ωB97X-D3(BJ) gives gaseous C2H5⁻ (singlet, anion of: ethyl radical) (remark: more diffuse functions might bind the anion more; the ion is at best metastable) a C-C distance of 1.533 Å, a shortest C-H bond length of 1.101 Å and a longest C-H bond length of 1.119 Å. ωB97X-D3(BJ) predicts that gaseous C2F⁺ (triplet, cation of: fluoroethynyl radical) has a C-C distance of 1.374 Å, a C-F bond length of 1.205 Å and a C-C-F angle of 166 degrees. ωB97X-D3(BJ) predicts that gaseous C2F (name: fluoroethynyl radical) has a C-C distance of 1.281 Å, a C-F bond length of 1.265 Å and a C-C-F angle of 172 degrees. r2SCAN predicts that the interstitial C-C pair in copper (space group No. 225) (supercell size: 108 sites) has a C-C distance (in the most stable configuration found) of 3.79 Å. ωB97X-D3(BJ) gives gaseous CHF=CH⁺ (singlet, rearranged, cation of: 2-fluorovinyl radical) a C-C distance of 1.263 Å, a shortest C-H distance of 1.095 Å and a shortest C-F distance of 1.210 Å. ωB97X-D3(BJ) gives the first-order saddle point on the gas-phase reaction path from Al(CH3)3 + Si(OCH3)(OSiH3)3 to Al(OSi(OSiH3)3)(CH3)2 + C2H6 (singlet path; second reactant: a molecular model of a methoxy group; surface modeled: silica) a C-C distance (forming bond) of 2.42 Å and a C-C Mayer bond order (forming bond) of 0.40. ωB97X-D3(BJ) gives gaseous CF2=CH⁺ (triplet, cation of: 2,2-difluorovinyl radical) (remark: a ground state's spin is unsure) a C-C distance of 1.401 Å, a C-H bond length of 1.087 Å and a C-F bond length of 1.261 Å. ωB97X-D3(BJ) predicts that gaseous C2H⁻ (singlet, anion of: ethynyl radical) has a C-C distance of 1.238 Å, a C-H bond length of 1.071 Å and a C-C-H angle of 180 degrees. PBE0-D3(BJ) gives gaseous [CH3][N]1[SiH]2[N]([CH3])[C]12[CH3] a C-C distance of 1.48 Å.